Relaxed structures from a DFT study of the reaction Al-O-H* + Sn(NMe2)4 → Al-O-Sn(NMe2)3* + HNMe2 (next cycle's ligand exchange; following O-H* + AlMe3 → O-AlMe2* + CH4 and then O-AlMe2* + H2O → O-AlMe(OH)* + CH4 and then O-AlMe(OH)* + H2O → O-Al(OH)2* + CH4; the grafted Al is bonded to one O and one OH of the surface) on α-cristobalite SiO2(101) with 4.9 single silanols per nm²

They can include metastable forms, forms that only their symmetry keeps from distorting, and reference structures, such as a clean host or a free molecule. Many lattices were held, and may come from another functional. Learned potentials proposed many of the starting structures, and made any amorphous part.

A slab (1 Al, 8 C, 41 H, 4 N, 66 O, 32 Si and 1 Sn atoms), relaxed in r2SCAN+rVV10 with the first 40 atoms held:
153
Lattice="12.8567 0 0 -2.0524 12.6918 0 0 0 27.5" pbc="T T F"
H 7.08 2.814 6
H 3.353 5.987 6
H -0.375 9.16 6
H 8.755 12.333 6
H 1.73 0.184 6.474
H 10.859 3.357 6.474
H 7.132 6.53 6.474
H 3.405 9.703 6.474
O 5.86 1.102 7.332
O 2.133 4.275 7.332
O 11.262 7.448 7.332
O 7.535 10.621 7.332
Si 6.589 2.542 7.355
Si 2.862 5.715 7.355
Si -0.866 8.888 7.355
Si 8.264 12.061 7.355
Si 2.254 0.294 7.843
O 9.266 0.518 7.774
Si 11.383 3.467 7.843
O 5.539 3.691 7.774
Si 7.656 6.64 7.843
O 1.812 6.864 7.774
Si 3.929 9.813 7.843
O 10.942 10.037 7.774
O 0 2.816 7.898
O 9.129 5.989 7.898
O 5.402 9.162 7.898
O 1.675 12.335 7.898
Si 5.232 0.017 8.345
O 2.383 1.84 8.29
Si 1.505 3.19 8.345
O 11.512 5.013 8.29
Si 10.634 6.363 8.345
O 7.785 8.186 8.29
Si 6.907 9.536 8.345
O 4.058 11.358 8.29
O 7.806 2.577 8.414
O 4.078 5.75 8.414
O 0.351 8.923 8.414
O 9.48 12.096 8.414
Si 1.649 8.066 8.836
Si 10.778 11.238 8.842
Si 9.108 1.718 8.853
O 10.409 2.676 8.866
Si 5.379 4.893 8.858
O 6.682 5.847 8.866
O 2.953 9.02 8.868
O -0.774 12.192 8.867
O 5.277 0.642 9.835
O 1.508 3.832 9.832
O 10.66 7.003 9.825
O 6.943 10.163 9.835
O 8.937 1.127 10.347
O 1.425 7.441 10.303
O 10.561 10.633 10.32
O 5.195 4.339 10.369
Si 4.661 0.392 11.303
O 0.156 2.141 11.297
Si 0.902 3.575 11.306
O 9.273 5.304 11.26
Si 10.035 6.733 11.285
O 5.566 8.462 11.268
Si 6.336 9.885 11.303
O 1.809 11.682 11.294
O 3.653 1.601 11.66
O -0.124 4.751 11.717
O 9.006 7.921 11.658
O 5.309 11.074 11.686
Si 1.998 7.656 11.792
Si -1.711 10.823 11.813
Si 9.469 1.317 11.868
Si 5.72 4.524 11.894
O -0.248 10.156 11.94
O 3.454 6.983 11.952
O 10.939 0.683 12.072
O 7.188 3.882 12.078
O 2.165 9.217 12.151
O -1.563 12.382 12.196
O 9.581 2.881 12.252
O 5.842 6.076 12.327
Si 1.274 10.562 12.334
O 5.837 0.402 12.416
Si 12.482 1.047 12.375
O 2.107 3.608 12.388
Si 8.731 4.249 12.369
O 11.213 6.755 12.389
Si 4.957 7.431 12.366
O 7.514 9.905 12.416
O 8.435 0.538 12.836
Si 3.416 2.746 12.776
Si -0.311 5.938 12.808
O 0.967 6.939 12.809
Si 8.856 9.075 12.789
O 10.13 10.071 12.823
Si 5.106 12.239 12.792
O 4.692 3.733 12.869
O 5.051 8.102 13.832
O 1.407 11.066 13.844
O -0.215 1.61 13.888
O 8.875 4.895 13.857
H 0.688 1.796 14.18
O 3.045 2.086 14.223
H 9.771 4.981 14.206
O -0.522 5.389 14.31
O 8.773 8.447 14.284
H 4.246 8.465 14.284
O 4.829 11.592 14.265
H 8.176 7.7 14.398
H 0.107 8.43 14.387
H 5.289 10.765 14.446
H 3.515 1.291 14.496
H 2.333 5.031 14.563
H -0.927 9.854 14.603
H 2.859 6.712 14.72
H 0.124 5.746 14.988
C -0.461 9.011 15.116
C 2.579 5.823 15.279
O 3.053 9.062 15.302
Al 1.979 10.469 15.351
H -1.263 8.385 15.522
H 3.445 5.482 15.865
N 1.402 6.088 16.117
H 3.495 8.953 16.171
N 0.445 9.527 16.182
H 0.928 4.058 16.337
H 3.203 12.135 16.411
H -0.702 11.259 16.509
O 2.375 11.662 16.524
C 1.124 4.927 16.977
C -0.332 10.408 17.089
Sn 1.318 7.854 17.199
H 11.109 7.666 17.487
H -1.187 9.882 17.521
H 1.966 4.673 17.638
H 0.236 5.103 17.587
H 4 6.507 17.704
H 0.307 10.786 17.887
N 3.119 8.393 18.041
H 11.256 6.165 18.41
C 11.445 7.252 18.44
C 3.965 7.284 18.471
H 4.989 7.65 18.617
H 2.547 10.333 18.629
N -0.024 7.578 18.706
C 3.086 9.47 19.028
H 10.8 7.67 19.227
H 4.115 9.796 19.23
H 3.646 6.821 19.419
H 0.352 5.856 19.92
C 0.449 6.956 19.927
H 2.639 9.172 19.99
H 1.499 7.199 20.107
H -0.127 7.327 20.788

A slab (1 Al, 8 C, 41 H, 4 N, 66 O, 32 Si and 1 Sn atoms), relaxed in r2SCAN+rVV10 with the first 40 atoms held:
153
Lattice="12.8567 0 0 -2.0524 12.6918 0 0 0 27.5" pbc="T T F"
H 7.08 2.814 6
H 3.353 5.987 6
H -0.375 9.16 6
H 8.755 12.333 6
H 1.73 0.184 6.474
H 10.859 3.357 6.474
H 7.132 6.53 6.474
H 3.405 9.703 6.474
O 5.86 1.102 7.332
O 2.133 4.275 7.332
O 11.262 7.448 7.332
O 7.535 10.621 7.332
Si 6.589 2.542 7.355
Si 2.862 5.715 7.355
Si -0.866 8.888 7.355
Si 8.264 12.061 7.355
Si 2.254 0.294 7.843
O 9.266 0.518 7.774
Si 11.383 3.467 7.843
O 5.539 3.691 7.774
Si 7.656 6.64 7.843
O 1.812 6.864 7.774
Si 3.929 9.813 7.843
O 10.942 10.037 7.774
O 0 2.816 7.898
O 9.129 5.989 7.898
O 5.402 9.162 7.898
O 1.675 12.335 7.898
Si 5.232 0.017 8.345
O 2.383 1.84 8.29
Si 1.505 3.19 8.345
O 11.512 5.013 8.29
Si 10.634 6.363 8.345
O 7.785 8.186 8.29
Si 6.907 9.536 8.345
O 4.058 11.358 8.29
O 7.806 2.577 8.414
O 4.078 5.75 8.414
O 0.351 8.923 8.414
O 9.48 12.096 8.414
Si 1.646 8.064 8.836
Si 10.777 11.237 8.844
Si 9.107 1.719 8.855
O 10.409 2.675 8.866
Si 5.378 4.897 8.864
O 6.685 5.845 8.865
O 2.953 9.016 8.867
O -0.775 12.191 8.866
O 5.301 0.636 9.836
O 1.497 3.823 9.836
O 10.669 6.997 9.828
O 6.962 10.146 9.837
O 1.395 7.434 10.294
O 10.549 10.637 10.322
O 8.927 1.146 10.356
O 5.189 4.389 10.392
O 9.242 5.305 11.234
O 1.733 11.719 11.244
Si 4.647 0.39 11.286
O 0.101 2.159 11.304
Si 0.876 3.579 11.306
Si 10.019 6.727 11.275
O 5.55 8.463 11.283
Si 6.332 9.878 11.294
O 3.673 1.633 11.615
O 8.991 7.922 11.63
O 5.307 11.086 11.617
O -0.121 4.78 11.718
Si 1.952 7.687 11.784
Si 11.1 10.831 11.828
Si 9.422 1.337 11.888
Si 5.674 4.577 11.933
O 3.402 7 11.939
O -0.291 10.173 11.974
O 10.891 0.71 12.117
O 7.147 3.951 12.133
O 2.136 9.261 12.072
O -1.617 12.394 12.202
O 9.518 2.899 12.288
Si 1.24 10.591 12.298
O 5.79 0.338 12.435
Si 12.441 1.066 12.39
O 2.077 3.579 12.392
Si 8.7 4.287 12.377
O 5.762 6.119 12.42
O 11.164 6.728 12.413
Si 4.881 7.482 12.391
O 7.486 9.895 12.43
O 8.373 0.553 12.839
Si 3.401 2.736 12.759
Si -0.326 5.959 12.817
O 0.912 7.004 12.81
Si 8.826 9.05 12.786
O 10.08 10.073 12.828
Si 5.09 12.201 12.767
O 4.648 3.755 12.884
O 8.894 4.984 13.843
O 4.85 8.261 13.813
O 1.437 11.107 13.803
O -0.229 1.627 13.901
H 0.679 1.814 14.174
O 3.058 2.007 14.181
H 9.791 4.977 14.204
H 5.13 10.5 14.183
O 4.907 11.444 14.205
H 3.469 1.149 14.339
O -0.498 5.406 14.324
H 8.504 7.419 14.258
H 3.966 8.336 14.303
O 8.717 8.36 14.25
H 2.99 6.279 14.49
H 2.347 4.637 14.572
H -0.315 8.64 14.555
H -1.077 10.194 14.926
H 0.226 5.684 14.955
O 2.632 8.629 15.113
C 2.7 5.482 15.171
Al 1.994 10.266 15.201
C -0.655 9.287 15.37
H 3.582 5.145 15.736
H 11.397 8.773 15.908
H 3.68 11.643 15.941
N 1.612 5.929 16.043
H 4.819 7.908 16.341
N 0.479 9.637 16.259
O 2.927 11.195 16.346
H 0.877 4 16.386
Sn 1.707 7.867 16.771
H -0.346 11.479 16.856
C 1.217 4.867 16.966
H 3.514 9.684 17.223
C 0.034 10.558 17.316
C 4.793 8.088 17.417
H 2.042 4.531 17.612
H 0.388 5.194 17.596
H 5.666 8.686 17.696
N 3.546 8.798 17.772
H 4.835 7.135 17.949
H -1.111 8.07 17.92
H -0.769 10.13 17.924
H 0.871 10.823 17.962
N 0.819 7.607 18.625
C -0.622 7.557 18.75
H -1.012 6.524 18.77
C 3.524 9.197 19.191
H 2.513 6.583 19.358
H 2.543 9.599 19.442
H 4.294 9.953 19.372
C 1.463 6.764 19.609
H 0.983 5.775 19.699
H -0.955 8.043 19.681
H 3.721 8.334 19.826
H 1.439 7.227 20.61

A slab (1 Al, 8 C, 41 H, 4 N, 66 O, 32 Si and 1 Sn atoms), relaxed in r2SCAN+rVV10 with the first 40 atoms held:
153
Lattice="12.8567 0 0 -2.0524 12.6918 0 0 0 27.5" pbc="T T F"
H 7.08 2.814 6
H 3.353 5.987 6
H -0.375 9.16 6
H 8.755 12.333 6
H 1.73 0.184 6.474
H 10.859 3.357 6.474
H 7.132 6.53 6.474
H 3.405 9.703 6.474
O 5.86 1.102 7.332
O 2.133 4.275 7.332
O 11.262 7.448 7.332
O 7.535 10.621 7.332
Si 6.589 2.542 7.355
Si 2.862 5.715 7.355
Si -0.866 8.888 7.355
Si 8.264 12.061 7.355
Si 2.254 0.294 7.843
O 9.266 0.518 7.774
Si 11.383 3.467 7.843
O 5.539 3.691 7.774
Si 7.656 6.64 7.843
O 1.812 6.864 7.774
Si 3.929 9.813 7.843
O 10.942 10.037 7.774
O 0 2.816 7.898
O 9.129 5.989 7.898
O 5.402 9.162 7.898
O 1.675 12.335 7.898
Si 5.232 0.017 8.345
O 2.383 1.84 8.29
Si 1.505 3.19 8.345
O 11.512 5.013 8.29
Si 10.634 6.363 8.345
O 7.785 8.186 8.29
Si 6.907 9.536 8.345
O 4.058 11.358 8.29
O 7.806 2.577 8.414
O 4.078 5.75 8.414
O 0.351 8.923 8.414
O 9.48 12.096 8.414
Si 9.108 1.722 8.849
Si 1.643 8.061 8.848
Si 10.775 11.238 8.847
O 10.41 2.677 8.865
Si 5.377 4.897 8.863
O 6.686 5.843 8.864
O 2.952 9.012 8.869
O -0.773 12.188 8.867
O 5.268 0.65 9.833
O 1.583 3.815 9.829
O 10.664 7.004 9.826
O 6.953 10.134 9.843
O 1.375 7.447 10.319
O 10.52 10.674 10.336
O 8.941 1.15 10.35
O 5.18 4.38 10.384
O 0.149 2.102 11.2
O 9.238 5.324 11.243
O 1.816 11.612 11.196
Si 4.63 0.344 11.285
Si 0.927 3.521 11.265
Si 10.023 6.74 11.277
O 5.527 8.454 11.293
Si 6.32 9.859 11.3
O -0.113 4.714 11.591
O 5.319 11.09 11.626
O 3.608 1.531 11.68
O 9.013 7.936 11.655
Si 1.937 7.619 11.824
Si 11.094 10.837 11.839
Si 9.443 1.365 11.875
Si 5.659 4.562 11.924
O 3.402 6.973 11.938
O -0.302 10.167 11.913
O 10.917 0.754 12.117
O 7.141 3.939 12.111
O 2.061 9.175 12.22
O 9.532 2.927 12.273
Si 1.222 10.561 12.29
O -1.612 12.392 12.263
O 5.802 0.353 12.407
Si 12.475 1.084 12.351
O 2.058 3.513 12.425
Si 8.684 4.299 12.373
O 5.737 6.092 12.437
O 11.206 6.718 12.384
Si 4.872 7.486 12.443
O 7.484 9.894 12.43
Si -0.345 5.835 12.73
Si 5.108 12.236 12.739
O 8.4 0.575 12.823
Si 3.396 2.674 12.809
O 0.932 6.831 12.847
Si 8.827 9.067 12.805
O 10.086 10.081 12.85
O 4.652 3.692 12.856
O 1.344 11.199 13.74
O -0.151 1.795 13.809
O 8.852 4.974 13.85
O 4.841 8.215 13.855
H 0.757 1.748 14.145
O -0.658 5.082 14.147
H -0.462 4.134 14.172
H 9.761 5.081 14.162
O 4.885 11.554 14.209
O 3.078 2.038 14.27
H 8.258 7.556 14.326
O 8.726 8.397 14.278
H 5.323 10.703 14.344
H 3.909 9.037 14.515
H 3.658 1.366 14.673
H 2.52 5.843 14.687
H 4.009 4.954 15.055
H 4.289 7.325 15.132
H 0.079 9.08 15.117
O 3.249 9.53 15.201
Al 2.277 11.043 15.168
C 3.238 5.607 15.476
H 5.662 0.2 15.602
H -0.739 10.552 15.65
O 2.709 12.607 15.776
H 0.714 6.193 15.865
N 3.861 6.852 15.971
C -0.105 9.723 15.985
H 2.733 5.089 16.292
H 5.69 5.879 16.375
N 1.168 10.233 16.54
H -0.655 6.865 16.743
H -0.656 9.145 16.734
C 0.323 6.371 16.863
C 4.981 6.542 16.881
Sn 2.551 8.489 16.864
H 5.492 7.465 17.16
H 0.135 5.391 17.326
H 4.213 10.947 17.405
H 0.282 11.912 17.471
N 1.245 7.142 17.684
C 0.896 11.044 17.738
H 4.608 6.047 17.78
H 5.585 10.034 18.059
C 4.534 10.316 18.239
H 1.83 11.41 18.165
N 3.667 9.167 18.397
H 0.359 10.462 18.495
H -0.36 8.074 18.754
C 0.605 7.565 18.921
H 4.513 10.939 19.146
H 0.397 6.682 19.544
H 5.082 8.014 19.489
H 1.249 8.235 19.495
C 4.029 8.34 19.527
H 3.406 7.442 19.573
H 3.895 8.89 20.471

A slab (1 Al, 8 C, 41 H, 4 N, 66 O, 32 Si and 1 Sn atoms), relaxed in r2SCAN+rVV10 with the first 40 atoms held:
153
Lattice="12.8567 0 0 -2.0524 12.6918 0 0 0 27.5" pbc="T T F"
H 7.08 2.814 6
H 3.353 5.987 6
H -0.375 9.16 6
H 8.755 12.333 6
H 1.73 0.184 6.474
H 10.859 3.357 6.474
H 7.132 6.53 6.474
H 3.405 9.703 6.474
O 5.86 1.102 7.332
O 2.133 4.275 7.332
O 11.262 7.448 7.332
O 7.535 10.621 7.332
Si 6.589 2.542 7.355
Si 2.862 5.715 7.355
Si -0.866 8.888 7.355
Si 8.264 12.061 7.355
Si 2.254 0.294 7.843
O 9.266 0.518 7.774
Si 11.383 3.467 7.843
O 5.539 3.691 7.774
Si 7.656 6.64 7.843
O 1.812 6.864 7.774
Si 3.929 9.813 7.843
O 10.942 10.037 7.774
O 0 2.816 7.898
O 9.129 5.989 7.898
O 5.402 9.162 7.898
O 1.675 12.335 7.898
Si 5.232 0.017 8.345
O 2.383 1.84 8.29
Si 1.505 3.19 8.345
O 11.512 5.013 8.29
Si 10.634 6.363 8.345
O 7.785 8.186 8.29
Si 6.907 9.536 8.345
O 4.058 11.358 8.29
O 7.806 2.577 8.414
O 4.078 5.75 8.414
O 0.351 8.923 8.414
O 9.48 12.096 8.414
Si 9.109 1.722 8.849
Si 1.643 8.061 8.848
Si 10.775 11.239 8.847
O 10.41 2.677 8.865
Si 5.377 4.897 8.863
O 6.686 5.842 8.864
O 2.952 9.012 8.87
O -0.773 12.188 8.868
O 5.267 0.65 9.834
O 1.582 3.815 9.829
O 10.664 7.004 9.826
O 6.951 10.133 9.843
O 1.374 7.448 10.319
O 10.515 10.675 10.336
O 8.941 1.15 10.35
O 5.181 4.381 10.385
O 0.146 2.101 11.199
O 9.233 5.325 11.242
O 1.815 11.61 11.194
Si 4.629 0.343 11.284
Si 0.924 3.52 11.264
Si 10.021 6.739 11.276
O 5.524 8.455 11.298
Si 6.318 9.859 11.302
O -0.116 4.713 11.589
O 5.318 11.091 11.628
O 3.606 1.53 11.679
O 9.011 7.937 11.652
Si 1.934 7.619 11.825
Si 11.091 10.836 11.837
Si 9.44 1.365 11.875
Si 5.657 4.563 11.926
O 3.399 6.974 11.94
O -0.306 10.165 11.906
O 10.914 0.754 12.12
O 7.138 3.941 12.116
O 2.056 9.175 12.223
O 9.53 2.927 12.272
Si 1.216 10.561 12.286
O -1.616 12.391 12.263
O 5.799 0.351 12.409
Si 12.472 1.084 12.351
O 2.055 3.512 12.423
Si 8.682 4.3 12.374
O 5.733 6.092 12.44
O 11.203 6.717 12.384
Si 4.869 7.487 12.448
O 7.484 9.895 12.43
Si -0.349 5.833 12.729
Si 5.105 12.235 12.742
O 8.395 0.578 12.823
Si 3.393 2.673 12.807
O 0.928 6.83 12.845
Si 8.826 9.066 12.804
O 4.649 3.692 12.855
O 10.085 10.08 12.851
O 1.328 11.202 13.736
O -0.151 1.797 13.807
O 8.856 4.976 13.85
O 4.835 8.216 13.86
H 0.757 1.749 14.143
O -0.663 5.079 14.145
H -0.463 4.133 14.172
H 9.766 5.075 14.163
O 4.886 11.556 14.213
O 3.071 2.039 14.268
H 8.263 7.548 14.319
O 8.725 8.392 14.275
H 5.32 10.702 14.346
H 3.888 9.051 14.523
H 3.651 1.366 14.673
H 2.518 5.861 14.679
H 4.008 4.975 15.044
H 4.283 7.343 15.136
H 0.064 9.064 15.097
O 3.23 9.537 15.206
Al 2.249 11.044 15.169
C 3.234 5.622 15.468
H 5.646 0.188 15.611
H -0.772 10.525 15.631
O 2.69 12.602 15.781
H 0.706 6.186 15.864
N 3.852 6.865 15.974
C -0.131 9.701 15.965
H 2.729 5.095 16.278
H 5.682 5.897 16.381
N 1.134 10.222 16.53
H -0.68 9.116 16.71
H -0.667 6.84 16.75
C 0.316 6.357 16.864
C 4.967 6.554 16.888
Sn 2.53 8.489 16.866
H 5.473 7.477 17.176
H 0.141 5.372 17.324
H 4.156 10.968 17.427
H 0.227 11.892 17.458
N 1.232 7.134 17.685
C 0.848 11.029 17.727
H 4.591 6.052 17.782
H 5.538 10.07 18.08
H 1.775 11.402 18.161
C 4.482 10.337 18.258
N 3.631 9.174 18.406
H 0.311 10.441 18.48
H -0.381 8.054 18.752
C 0.587 7.552 18.921
H 4.449 10.954 19.168
H 0.385 6.669 19.544
H 5.056 8.031 19.495
H 1.225 8.229 19.496
C 3.999 8.346 19.532
H 3.386 7.441 19.573
H 3.857 8.891 20.478

A slab (1 Al, 8 C, 41 H, 4 N, 66 O, 32 Si and 1 Sn atoms), relaxed in r2SCAN+rVV10 with the first 40 atoms held:
153
Lattice="12.8567 0 0 -2.0524 12.6918 0 0 0 27.5" pbc="T T F"
H 7.08 2.814 6
H 3.353 5.987 6
H -0.375 9.16 6
H 8.755 12.333 6
H 1.73 0.184 6.474
H 10.859 3.357 6.474
H 7.132 6.53 6.474
H 3.405 9.703 6.474
O 5.86 1.102 7.332
O 2.133 4.275 7.332
O 11.262 7.448 7.332
O 7.535 10.621 7.332
Si 6.589 2.542 7.355
Si 2.862 5.715 7.355
Si -0.866 8.888 7.355
Si 8.264 12.061 7.355
Si 2.254 0.294 7.843
O 9.266 0.518 7.774
Si 11.383 3.467 7.843
O 5.539 3.691 7.774
Si 7.656 6.64 7.843
O 1.812 6.864 7.774
Si 3.929 9.813 7.843
O 10.942 10.037 7.774
O 0 2.816 7.898
O 9.129 5.989 7.898
O 5.402 9.162 7.898
O 1.675 12.335 7.898
Si 5.232 0.017 8.345
O 2.383 1.84 8.29
Si 1.505 3.19 8.345
O 11.512 5.013 8.29
Si 10.634 6.363 8.345
O 7.785 8.186 8.29
Si 6.907 9.536 8.345
O 4.058 11.358 8.29
O 7.806 2.577 8.414
O 4.078 5.75 8.414
O 0.351 8.923 8.414
O 9.48 12.096 8.414
Si 9.111 1.722 8.849
Si 10.775 11.237 8.85
O 10.409 2.681 8.865
Si 5.378 4.892 8.856
O 6.68 5.849 8.865
Si 1.65 8.064 8.851
O 2.954 9.019 8.867
O -0.774 12.187 8.868
O 5.241 0.653 9.832
O 1.536 3.836 9.821
O 10.672 7.016 9.818
O 6.911 10.156 9.839
O 1.456 7.462 10.336
O 10.515 10.657 10.334
O 8.963 1.147 10.352
O 5.193 4.319 10.356
O 0.156 2.115 11.239
O 9.195 5.341 11.189
Si 9.991 6.75 11.248
O 1.771 11.663 11.246
Si 4.587 0.397 11.288
Si 0.893 3.559 11.268
O 5.474 8.523 11.318
Si 6.277 9.93 11.303
O -0.168 4.733 11.607
O 8.969 7.95 11.594
O 3.579 1.602 11.66
O 5.288 11.154 11.665
Si 11.075 10.814 11.844
Si 9.465 1.386 11.875
Si 5.678 4.517 11.891
Si 1.932 7.667 11.87
O -0.318 10.155 11.938
O 7.159 3.91 12.119
O 3.401 7.044 12.118
O 10.926 0.767 12.157
O 9.569 2.955 12.24
Si 8.7 4.311 12.345
O 5.795 6.084 12.276
O 2.057 9.226 12.251
Si 1.192 10.597 12.335
O -1.635 12.369 12.259
O 5.772 0.426 12.397
Si 12.493 1.084 12.384
O 2.052 3.613 12.39
O 11.142 6.739 12.385
Si 4.933 7.445 12.407
O 7.459 9.949 12.412
Si -0.392 5.875 12.734
O 8.4 0.628 12.824
Si 3.358 2.741 12.804
O 0.877 6.873 12.811
Si 8.768 9.06 12.756
O 10.056 10.037 12.842
Si 5.075 12.328 12.758
O 4.65 3.724 12.851
O -0.094 1.748 13.849
O 8.926 5.02 13.8
O 1.28 11.224 13.785
O 5.083 8.076 13.907
H 0.837 1.767 14.131
H 9.832 4.974 14.14
O 2.977 2.108 14.236
O -0.744 5.176 14.167
O 8.437 8.33 14.175
H 8.722 7.412 14.269
H 5.987 8.096 14.25
O 4.806 11.739 14.257
H -0.333 4.323 14.352
H 3.598 1.508 14.737
H 5.541 11.318 14.711
H 2.022 8.01 15.048
Al 1.986 11.45 15.324
H 5.445 0.602 15.401
H 2.768 6.453 15.416
H -0.243 9.527 15.427
H 3.623 9.591 15.431
H -1.115 11.066 15.49
O 4.523 0.408 15.59
H 1.019 6.666 15.622
C 1.994 7.166 15.74
O 2.99 10.131 15.915
C -0.533 10.352 16.085
N 0.667 11.012 16.65
H -1.167 9.961 16.888
H 1.721 0.154 17.004
N 2.236 7.596 17.103
C 0.241 12.093 17.559
Sn 1.794 9.463 17.777
H 3.654 12.021 17.759
H 2.983 5.793 17.866
H 1.216 5.917 17.945
H -0.458 7.494 17.913
C 2.152 6.493 18.039
H 1.112 12.578 18.003
H 4.93 10.822 18.057
H -0.392 11.693 18.358
C 4.07 11.346 18.511
H 11.172 8.406 18.812
C -0.661 7.995 18.865
N 3.055 10.453 19.033
H 2.219 6.846 19.071
N 0.321 9.017 19.128
H 4.46 11.964 19.331
H -0.669 7.218 19.65
H 4.437 9.007 19.814
C 3.577 9.63 20.114
C 0.063 9.758 20.338
H -0.93 10.242 20.327
H 2.796 8.969 20.503
H 0.817 10.536 20.48
H 3.912 10.272 20.942
H 0.083 9.101 21.226

A slab (1 Al, 8 C, 41 H, 4 N, 66 O, 32 Si and 1 Sn atoms), relaxed in r2SCAN+rVV10 with the first 40 atoms held:
153
Lattice="12.8567 0 0 -2.0524 12.6918 0 0 0 27.5" pbc="T T F"
H 7.08 2.814 6
H 3.353 5.987 6
H -0.375 9.16 6
H 8.755 12.333 6
H 1.73 0.184 6.474
H 10.859 3.357 6.474
H 7.132 6.53 6.474
H 3.405 9.703 6.474
O 5.86 1.102 7.332
O 2.133 4.275 7.332
O 11.262 7.448 7.332
O 7.535 10.621 7.332
Si 6.589 2.542 7.355
Si 2.862 5.715 7.355
Si -0.866 8.888 7.355
Si 8.264 12.061 7.355
Si 2.254 0.294 7.843
O 9.266 0.518 7.774
Si 11.383 3.467 7.843
O 5.539 3.691 7.774
Si 7.656 6.64 7.843
O 1.812 6.864 7.774
Si 3.929 9.813 7.843
O 10.942 10.037 7.774
O 0 2.816 7.898
O 9.129 5.989 7.898
O 5.402 9.162 7.898
O 1.675 12.335 7.898
Si 5.232 0.017 8.345
O 2.383 1.84 8.29
Si 1.505 3.19 8.345
O 11.512 5.013 8.29
Si 10.634 6.363 8.345
O 7.785 8.186 8.29
Si 6.907 9.536 8.345
O 4.058 11.358 8.29
O 7.806 2.577 8.414
O 4.078 5.75 8.414
O 0.351 8.923 8.414
O 9.48 12.096 8.414
Si 9.111 1.721 8.848
Si 1.645 8.063 8.844
Si 10.774 11.239 8.842
O 10.409 2.681 8.864
Si 5.377 4.892 8.86
O 6.681 5.847 8.866
O 2.954 9.013 8.871
O -0.772 12.186 8.87
O 5.287 0.658 9.83
O 1.573 3.827 9.825
O 10.676 7.003 9.827
O 6.902 10.125 9.855
O 8.97 1.132 10.343
O 1.391 7.454 10.317
O 10.499 10.663 10.323
O 5.185 4.335 10.367
O 0.196 2.072 11.196
O 9.24 5.317 11.224
O 1.892 11.575 11.163
Si 4.676 0.324 11.287
Si 0.948 3.504 11.269
Si 10.039 6.721 11.279
O 5.556 8.455 11.391
Si 6.344 9.871 11.352
O -0.105 4.671 11.638
O 3.617 1.476 11.696
O 9.037 7.917 11.672
Si 1.954 7.609 11.82
O -0.26 10.131 11.792
Si -1.722 10.807 11.798
O 5.341 11.066 11.77
Si 9.494 1.36 11.859
Si 5.695 4.474 11.901
O 3.422 6.956 11.926
O 10.962 0.728 12.105
O 7.182 3.863 12.063
O 9.614 2.928 12.223
O 2.1 9.159 12.245
Si 1.244 10.54 12.231
O -1.566 12.353 12.241
Si 12.522 1.049 12.343
Si 8.715 4.265 12.344
O 5.835 0.338 12.414
O 2.103 3.506 12.399
O 5.784 6.018 12.38
O 11.217 6.683 12.391
Si 4.907 7.377 12.42
O 7.564 9.906 12.414
O 8.441 0.624 12.822
Si 3.411 2.637 12.81
O 4.695 3.622 12.848
Si -0.325 5.82 12.751
O 0.942 6.828 12.826
Si 8.884 9.063 12.81
O 10.179 10.033 12.848
Si 5.158 12.274 12.84
O 1.256 11.207 13.674
O -0.085 1.737 13.807
O 8.848 4.921 13.828
O 4.927 7.936 13.94
H 0.843 1.744 14.096
H 9.747 5.074 14.147
O -0.613 5.128 14.202
H 4.306 8.634 14.225
O 3.033 2.023 14.264
H -0.385 4.192 14.269
O 8.784 8.429 14.3
H 8.135 7.729 14.422
O 5.075 11.781 14.374
H 4.552 10.982 14.608
H 3.584 1.349 14.717
H -0.78 10.098 14.818
H 0.312 8.72 15.048
H 1.882 6.818 15.149
O 3.338 9.931 15.225
Al 2.033 11.114 15.185
C -0.259 9.496 15.566
H 5.377 0.268 15.659
O 4.454 0.016 15.779
C 2.407 6.712 16.109
H 3.332 7.29 16.054
H 3.657 9.766 16.142
H 2.679 5.654 16.219
H -1.013 9.018 16.203
H -0.552 12.085 16.167
N 0.658 10.365 16.368
H -0.27 6.403 16.476
C -0.125 11.475 16.971
N 1.598 7.114 17.255
C 0.37 6.337 17.367
H 0.627 5.277 17.501
H -0.942 11.099 17.591
H 0.526 12.108 17.576
Sn 1.546 9.04 17.836
N 3.488 9.637 18.037
H 3.055 11.707 18.038
H -0.206 6.651 18.243
H 4.758 11.296 18.232
H 4.191 7.662 18.271
H 5.438 8.92 18.32
C 3.739 10.997 18.51
C 4.413 8.671 18.624
H -1.435 9.132 18.571
N 0.445 9.393 19.498
C -0.971 9.079 19.559
H 3.65 11.093 19.604
H 4.385 8.668 19.725
H -1.168 8.073 19.965
H -1.489 9.8 20.208
H 2.167 9.456 20.706
C 1.102 9.216 20.781
H 1.011 8.19 21.175
H 0.663 9.896 21.525
